B3LYP-D4/C-PCM with 12 explicit outer waters gives the uncharged aqueous species [Ni(C<sub>4</sub>H<sub>5</sub>NO<sub>4</sub>)(H<sub>2</sub>O)<sub>3</sub>] (octahedral, triplet, ligand bound by 1 amine N and 2 carboxyl O; ligand, in any protonation state: L-aspartate) a mean length of the Ni–O bonds to the ligand's carboxyl donors of 2.075 angstrom, an average distance from nickel to the coordinated amino nitrogen of 2.083 angstrom, a mean Ni–O(H2O) bond length of 2.110 angstrom, a number of hydrogen bonds accepted from the solute by outer-shell water molecules of 6 and a number of hydrogen bonds donated to the solute by outer-shell water molecules of 6.

B3LYP-D4/C-PCM with 12 explicit outer waters predicts that aqueous-phase [Ni(C<sub>3</sub>H<sub>6</sub>NO<sub>3</sub>)(H<sub>2</sub>O)<sub>4</sub>]+ (octahedral, triplet, ligand bound by 1 amine N and 1 carboxyl O, protonated at alcohol O; ligand, in any protonation state: L-serinate) has a mean length of the Ni–O bonds to the ligand's carboxyl donors of 2.037 angstrom, an average distance from nickel to the coordinated amino nitrogen of 2.089 angstrom, a mean Ni–O(H2O) bond length of 2.123 angstrom, a number of hydrogen bonds accepted from the solute by outer-shell water molecules of 8 and a number of hydrogen bonds donated to the solute by outer-shell water molecules of 7.